Calculated properties

clean AlN(10-10), N atom (in C2H6N; bonded to 2 C, and to Al of the surface) of reacted Sn(NMe2)4 (split into C4H12N2Sn (on Al and N), C2H6N (on Al and N) and C2H6N (on Al)), surface coverage 0.59 nm⁻² by r2SCAN ΔSCF on r2SCAN+rVV10 geometries (remark: not checked against measurements; other products may be lower) => N 1s BE shift vs. N bonded to 2 C and Sn in Sn(NMe2)4(g) -0.73 eV, initial-state component of the N 1s chemical shift with respect to N with one Sn and 2 C neighbours in tetrakis(dimethylamido)tin(IV) vapour 0.24 eV, final-state (screening) part of the N 1s shift relative to N bonded to 2 C and Sn in gaseous Sn(NMe2)4 -0.97 eV
a-Ga-Zn-O (cation ratio Ga:Zn = 5:1), O atom (neighbours Ga at 1.84 Å (which has 4 O), Ga at 1.87 Å (4 O), Ga at 1.88 Å (5 O); 1.93 Å from the defect) at an O vacancy (charge +2; the missing O was bonded to 3 Ga; nearest metals Ga at 2.0 Å, Ga at 2.1 Å, Ga at 2.7 Å, Ga at 2.9 Å and Ga at 3.3 Å), 1 eV smearing, energy calibration from the experimental ZnO peak position by r2SCAN with a full core hole (remark: not checked against measurements; a learned potential made the glass; includes a lasting rearrangement of the glass) => O K-edge absorption cross section at the 1st of 3 peaks 1.05 Mb, O K-edge XAS intensity at the top of peak 2 of 3 (as a cross section) 1.19 Mb, O K-edge XANES peak cross-section (peak 3 of 3) 0.35 Mb
zinc-blende InP (space group F-43m), Rh on In's site, net spin 0 μB at charge +2 and 1 μB at charge +1 by HISS (remark: this method missed its lab check) => E(+2/+1) - E_VBM 0.13 eV, E_CBM - E(+2/+1) 1.60 eV
wurtzite GaN (space group P6_3mc), Mn_Ga-B_Ga complex, charge -1, spin 5/2, about C1 symmetry, nucleus: Mn with 4 N at 2.07 to 2.12 Å, part of the defect and with the most spin by r2SCAN on HSE06 geometries (remark: not checked against measurements) => e²Qq/h (⁵⁵Mn) 12.1 MHz
2H-WSe2 (space group P63/mmc), Mo on W's site next to P on Se's site, 2H polytype, at the measured lattice, charge 0, Cs symmetry, local vibrational mode: the 3rd highest of 3, mainly a stretch of W-P by DFT-HSE06 => harmonic frequency 361 cm^-1
monoclinic ZrO2 (space group P2_1/c), point defect Rh_Zr, charge -2, spin 1/2, about C1 symmetry, nucleus: Rh with 5 O at 2.02 to 2.19 Å, part of the defect and with the most spin by r2SCAN on HSE06 geometries (remark: this charge is never the stable one) => Voronoi atomic spin population ρ 0.809 electrons
a-SiO2 with 4.1 surface OH sites per nm², band of the antisymmetric C-H stretch of CH3 bonded to C (2 modes per cell) at the reacting site after the step O-H* + SiMe3(OEt) → O-SiMe2(OEt)* + CH4, cell area 1.5 nm² by r2SCAN+rVV10 (remark: one small patch, and a learned potential made the glass; the product may have lower forms) => average bond length for the stretching mode 1.092 Å, longitudinal Cartesian force constant between the bonded atoms 30.1 eV/Å²
WOCl4(g) + CO(g) → W(s) + CO2(g) + 2 Cl2(g) by r2SCAN+rVV10//rev-vdW-DF2 (remark: this method missed its lab check, putting depositions too far uphill) => reaction energy (electronic) 4.31 eV, ΔG at 200 °C with each gas at 1 bar 3.83 eV, ΔG at 300 °C with each gas at 1 bar 3.73 eV, ΔG at 400 °C with each gas at 1 bar 3.63 eV
F-bearing amorphous HfO2, rearranged, recoil ejection of F from the surface, 7.929 eV F recoil perpendicular to and away from the surface, outermost site, 1 F–Hf surface bond, cell area 1.19 nm², 0 K, one run by r2SCAN molecular dynamics (remark: the fragment may still share charge with the slab where its flight was stopped; a learned potential made the glass) => restoring force on the fluorine atom at t = 6.23 fs 3.89 eV/Å, restoring force on the fluorine atom at t = 13.47 fs 2.86 eV/Å, restoring force on the fluorine atom at t = 20.51 fs 1.96 eV/Å, restoring force on the fluorine atom at t = 30.24 fs 1.28 eV/Å, restoring force on the fluorine atom at t = 41.34 fs 0.70 eV/Å, restoring force on the fluorine atom at t = 51.42 fs 0.49 eV/Å
a-Ga-Zn-O (cation ratio Ga:Zn = 2:1), Ga atom (bonded to 5 O; 3.60 Å from the defect) at an O vacancy with one H 2.0 Å away (charge -1; as H on metal; the missing O was bonded to 2 Ga and 2 Zn; the metals nearest to the vacant site are Ga at 1.5 Å, Zn at 1.6 Å, Ga at 2.0 Å, Zn at 2.7 Å and Zn at 2.8 Å) by DFT-r2SCAN (remark: not checked against measurements; a learned potential made the glass; metals trap two of the electrons; without the cell's charged background, about 0.2 eV higher per unit of positive charge; with the core hole its sign may differ) => initial-state Ga 1s binding energy relative to the average for gallium in the defect-free film -0.44 eV, initial-state Ga 1s core-level shift (CLS) from the same atom's binding energy in the pristine structure -0.20 eV
rutile SnO2, point defect Sc_Sn, Q = +1, S = 1, pseudo-C2v symmetry by DD-PBE0 on HSE06 geometries => integrated spin density summed over all O sites 2.05 electrons, integrated spin density summed over all Sc sites -0.02 electrons, integrated spin density summed over all Sn sites -0.03 electrons
wurtzite GaN co-doped with Be (25% of cation sites) and Zr (25% of cation sites), σ = 0, monodomain, single SQS configuration, Ga24Be12Zr12N48 by DFT (LDA) (remark: the same calculation in r2SCAN+rVV10 missed its lab check) => piezoelectric strain constant d33 10.5 pm/V, piezoelectric strain constant d31 -4.4 pm/V, piezoelectric strain constant d15 -2.4 pm/V, thin-film piezoelectric coefficient d33,f along c, substrate-clamped 6.38 pm/V
the aqueous cleavage of the Si-O bond of Si(OH)F2-OSiH3 (a cluster model of SiO2) by H3PO4, 4 further explicit waters, etchant at 1 mol/L, associative path by ωB97M-V/SMD//B3LYP-D4 (remark: this method missed its lab check) => electronic energy of the product complex relative to the isolated reactants -27.9 kJ/mol
tetragonal SnO, H_i-K_Sn complex, charge 0, C1 but nearly Cs symmetry, local vibrational mode: the 2nd highest of 3, a bend or wag of H across its bond to O by DFT-r2SCAN (remark: the structure may be metastable in r2SCAN) => harmonic frequency 1030 cm^-1, harmonic vibrational frequency of the deuterated defect (H → D) 734 cm^-1
intermediate in the aqueous oxidation of the Si-Si bond of Si(SiH3)3-SiH3 (a cluster model of silicon) by peracetic acid with HF, 3 further explicit waters, etchant at 1 mol/L, its parts already together, multistep oxidation; at this point: with the bond whole by ωB97M-V/SMD//B3LYP-D4 => Wiberg bond order between the central Si and the leaving Si 0.93, IAO atomic charge at the Si centre -0.20 e, IAO-derived partial atomic charge on the Si being displaced 0.53 e
a-InGaZnO4 (low density, 5.24 g/cc), Ga atom (bonded to 4 O; 3.46 Å from the defect) at an O vacancy with one H 3.9 Å away (charge -1; as H on metal; the missing O was bonded to 2 In and 1 Ga; the metals nearest to the vacant site are In at 1.6 Å, In at 2.0 Å, In at 2.9 Å, In at 3.5 Å and Ga at 3.5 Å) by LAK on r2SCAN geometries (remark: such values missed their lab check; a learned potential made the glass; metals trap two of the electrons, and in HSE06 such forms are almost never as stable as charge +1) => ⁷¹Ga quadrupole coupling constant (C_Q) 16.1 MHz